Calculated properties

At the TASK level, an O vacancy with 2 Al in place of 2 Hf beside it near the interface of monoclinic HfO2(001) on amorphous SiO2 (0.7 Å into the monoclinic HfO2 from interface 1) (remark: one site in one model; a metastable level in HSE06; the same calculation in HSE06 missed its lab check) shows a trap energy above the monoclinic HfO2 valence band, +2/+1 transition of 0.39 eV, a trap energy above the monoclinic HfO2 valence band, +1/0 transition of 0.59 eV, a trap energy above the monoclinic HfO2 valence band, 0/-1 transition of 5.48 eV and a trap energy above the monoclinic HfO2 valence band, -1/-2 transition of 4.99 eV.